{"compound": "monoclinic HfO2", "space_group": "P21/c", "system": "F on O's site next to In on Hf's site", "method": "HSE06", "metastable (2-/-) CTL above the VBM [eV]": 4.63, "metastable (2-/-) CTL below the CBM [eV]": 1.06}
{"compound": "N2NaNb", "space_group": "#166", "system": "(0001) slab, outermost layer half a layer of Na, subsurface N", "method": "r2SCAN", "remark": "The ionisation energy lies outside the usual range, so it may be wrong", "empty surface state depth below EC [eV]": 1.00, "isotropic part of the surface stress tensor (positive for tension) [N/m]": -1.9}
{"compound": "orthorhombic perovskite GaLaO3", "system": "Mg_Ga defect", "method": "HSE06", "(-/+) CTL above the VBM [eV]": 0.55, "(-/+) CTL below the CBM [eV]": 4.86}
{"compound": "BeCdSn2P4", "space_group": "I-4", "system": "(001) surface, ending in half a plane of P over BeSn, from the bulk band edges", "method": "HSE06", "ionisation energy [eV]": 5.7}
{"compound": "Ba2LaNb0.25Bi0.75O6", "space_group": "#12", "system": "disordered solid solution", "method": "r2SCAN", "average Nb–O nearest-neighbor distance [angstrom]": 2.01, "average Bi–O nearest-neighbor distance [angstrom]": 2.11}
{"compound": "CuGaS0.208Te1.792", "space_group": "#122", "system": "disordered solid solution", "method": "HSE06", "calculated band-gap energy [eV]": 1.3}
{"compound": "Na2O2Pd", "space_group": "#71", "system": "Mg_Na defect", "method": "r²SCAN with HSE06 band edges", "remark": "further charges may be stable", "FWHM at 300 K of the luminescence from hole capture by a centre of charge 0 [eV]": 0.57}
{"compound": "Al3.733Sb0.267C3", "space_group": "R-3m", "system": "random alloy", "method": "HSE06", "calculated band gap with SOC [eV]": 1.34}
{"compound": "Cd3SeTe2", "space_group": "#9", "system": "Te_Cd defect, crystallographic site 4a located at 0.0, 0.24, 0.52", "method": "r²SCAN+rVV10 with HSE06 band edges", "number of unpaired electrons in the +2 charge state": 0.00, "number of unpaired electrons in the +1 charge state": 1, "number of unpaired electrons in the 0 charge state": 0.00, "number of unpaired electrons in the -1 charge state": 1, "number of unpaired electrons in the -2 charge state": 0.00}
{"compound": "O3W", "space_group": "#19", "system": "(100) slab, outermost layer W, subsurface O", "method": "r2SCAN", "vertical relaxation of surface tungsten (negative towards the centre of the slab) [angstrom]": -0.89}
{"compound": "Mn2O4Ti", "space_group": "#95", "system": "(110) slab, outermost layer half a layer of Mn, subsurface O, from the bulk band edges", "method": "r²SCAN+U", "ionisation energy [eV]": 4.5}
{"compound": "AgCuAl2S4", "space_group": "I-42m", "system": "interstitial S", "method": "r²SCAN with HSE06 band edges", "(0/+) CTL above the VBM [eV]": 0.57, "(0/+) CTL below the CBM [eV]": 2.00, "(-/0) CTL above the VBM [eV]": 1.89, "(-/0) CTL below the CBM [eV]": 0.68, "(2-/-) CTL above the VBM [eV]": 2.03, "(2-/-) CTL below the CBM [eV]": 0.55}
{"compound": "Y2.167In3.833WO12", "space_group": "#148", "system": "disordered solid solution", "method": "HSE06", "calculated band gap with SOC [eV]": 4.13}
{"compound": "CsAgCl2", "space_group": "Cmcm", "system": "Cl vacancy, site 4c at 0 0.72 0.25, in the growth that favours it most", "method": "r²SCAN+rVV10 with HSE06 band edges", "defect formation energy ΔHD,q (q = +1, EF = EV) [eV]": -0.31, "defect formation energy ΔHD,q (q = -1, EF = EV) [eV]": 3.09}
{"compound": "Ti6O", "space_group": "P-31m", "system": "(10-10) surface, ending in 2 Ti over Ti2O", "method": "r2SCAN", "vertical relaxation of surface titanium (negative towards the centre of the slab) [angstrom]": -0.12}
{"compound": "β-Si3N4", "space_group": "P63/m", "system": "B on N's site, site 2c at 1/3 2/3 0.25", "method": "DD-RSH-CAM", "FWHM at 300 K of the luminescence from hole capture by a centre of charge -1 [eV]": 0.68}
{"compound": "AgAuBa4O6", "space_group": "#63", "system": "N_O defect, site multiplicity 8, Wyckoff letter e, coordinates 0.15 0 0", "method": "r²SCAN with HSE06 band edges", "emission FWHM at 300 K for electron capture in charge state 0 [eV]": 0.47}
{"compound": "CdCu2GeS3Se", "space_group": "#8", "system": "(010) slab, outermost layer half a layer of CuS, subsurface CuS and, on the other side, outermost layer half a layer of CuS, subsurface CdGeSeS", "method": "r2SCAN", "average surface energy [J m⁻²]": 0.58, "azimuthally averaged mean surface stress (tensile > 0) [N/m]": 0.2}
{"compound": "AgIrTi4", "space_group": "#123", "system": "(101) slab, outermost layer Ti, subsurface Ti and IrAg", "method": "r2SCAN", "isotropic part of the surface stress tensor (positive for tension) [N/m]": 2.8}
{"compound": "Al2C3Ti5 MAX phase", "system": "(0001) slab, outermost layer Ti, subsurface C and, on the other side, outermost layer Al, subsurface Ti and C", "method": "r2SCAN", "average surface energy [J m⁻²]": 2.17, "azimuthally averaged mean surface stress (tensile > 0) [N/m]": 1.9}
{"compound": "BaO8P2Zn2", "space_group": "#14", "system": "Zn_Ba defect, under the most favorable growth conditions for the defect", "method": "r²SCAN with HSE06 band edges", "midgap formation energy [eV]": 1.39}
{"compound": "trirutile MgO6Ta2", "system": "(100) slab, outermost layer 3 O, subsurface MgTa2", "method": "r2SCAN", "isotropic part of the surface stress tensor (positive for tension) [N/m]": -0.1}
{"compound": "Si", "system": "Bi_Si-v_Si", "method": "HSE06", "pair binding energy for Bi_Si[+] + v_Si[0] -> (Bi_Si–v_Si)[+] (positive means attraction) [eV]": 1.38, "pair binding energy for Bi_Si[+] + v_Si[-] -> (Bi_Si–v_Si)[0] (positive means attraction) [eV]": 1.90}
{"compound": "Al4GaSb5", "space_group": "#44", "system": "Si_Ga defect", "method": "r²SCAN+rVV10 with HSE06 band edges", "zero-phonon transition energy for hole capture by the q = -1 defect [eV]": 1.24, "lattice relaxation energy for hole capture by the -1 charge state [eV]": 1.14}
{"compound": "cubic Mg3N2", "system": "Si_N defect, crystallographic site 8a located at 0, 0, 0", "method": "r²SCAN with HSE06 band edges", "remark": "further charges may be stable", "number of unpaired electrons in the +3 charge state": 0.00, "number of unpaired electrons in the +1 charge state": 2, "number of unpaired electrons in the 0 charge state": 1, "number of unpaired electrons in the -1 charge state": 0.00}
{"compound": "HfZrO4", "space_group": "Pc", "system": "Ga on Hf's site next to Sc on Hf's site, an ordered alloy", "method": "PBE0", "remark": "Ga_Hf–Sc_Hf(-4) can rearrange into a lower defect; some electrons of Ga_Hf–Sc_Hf(-4) may be the host's own; the host may rearrange around Ga_Hf–Sc_Hf(-4); some electrons of Ga_Hf(-3) may be the host's own; the host may rearrange around Ga_Hf(-3)", "pair binding energy for Ga_Hf[3-] + Sc_Hf[-] -> (Ga_Hf–Sc_Hf)[4-] (positive means attraction) [eV]": -0.33}
{"compound": "F6MgZn2", "space_group": "#136", "system": "(100) slab, outermost layer 3 F, subsurface MgZn2, from the bulk band edges", "method": "HSE06", "ionisation energy [eV]": 10.7}
{"compound": "MgN2Sn", "space_group": "#122", "system": "O_N defect", "method": "r²SCAN with HSE06 band edges", "(0/+) CTL above the VBM [eV]": 2.15, "(0/+) CTL below the CBM [eV]": 0.03}
{"compound": "Ba2CuGa3Al4", "space_group": "P-4m2", "system": "neutral Ga vacancy, site 1b at 0.5 0.5 0, Ga-rich", "method": "r2SCAN", "formation energy before relaxation [eV]": 1.83, "change in total magnetization [μ_B]": 0.0}
{"compound": "AlCo2Ga", "space_group": "#225", "system": "(111) slab, outermost layer half a layer of Al, subsurface Co", "method": "r2SCAN", "vertical relaxation of surface aluminum (negative towards the centre of the slab) [angstrom]": -0.05}
{"compound": "F6GeK2", "space_group": "#164", "system": "Al_Ge defect", "method": "r²SCAN with HSE06 band edges", "remark": "further charges may be stable", "number of unpaired electrons in the 0 charge state": 1, "number of unpaired electrons in the -1 charge state": 0.00}
{"compound": "Na6CdCl8", "space_group": "Fm-3m", "system": "interstitial Cl", "method": "r²SCAN with HSE06 band edges", "zero-phonon transition energy for electron capture by the q = 0 defect [eV]": 3.11, "Franck–Condon relaxation energy on electron trapping by the 0 charge state [eV]": 1.38, "emission maximum assuming radiative electron capture by a center of charge 0 [eV]": 1.72, "emission FWHM at 300 K for electron capture in charge state 0 [eV]": 0.65}